HfSnPtSe6 [R3] by HSE06+D3(BJ) -> volume 23 Å³ per atom
ordered Ge₀.₁₂₅Si₀.₈₇₅C [R3m] by PET-OMat-S+D3(BJ) (machine-learned potential) -> lowest optical phonon at the zone centre (negative if imaginary) 95.58 cm⁻¹, mean lattice thermal conductivity at 300 K 226.3 W/(m K), lattice thermal conductivity across the c axis at 300 K 286.0 W/(m K), lattice thermal conductivity along the c axis at 300 K 107.0 W/(m K), mean lattice thermal conductivity at 300 K with a single isotope of each element 283.9 W/(m K)
ordered Cd₀.₅Zn₀.₅PbSb₂ [I4̄] by MS0 (remark: doubtful: it includes the strain energy of another functional's geometry) -> formation energy 0.0 eV per atom
HfAlC₂ [P4/mmm] by PET-OMAD-S (machine-learned potential) -> bulk modulus 212 GPa